Mg2ZnS3 (Cc) was studied in G₀W₀@r2SCAN (with r2SCAN's spin-orbit coupling added), where its computed direct bandgap Eg,dir (G0W0 with SOC) equals 4.82 eV and its computed G₀W₀+SOC gap difference Eg(direct) − Eg(fundamental) equals 0.00 eV.
Within G₀W₀@r2SCAN (with r2SCAN's spin-orbit coupling added), BiSiTe3 (P-31m) is found to have a computed direct bandgap Eg,dir (G0W0 with SOC) of 0.62 eV and a computed G₀W₀+SOC gap difference Eg(direct) − Eg(fundamental) of 0.00 eV.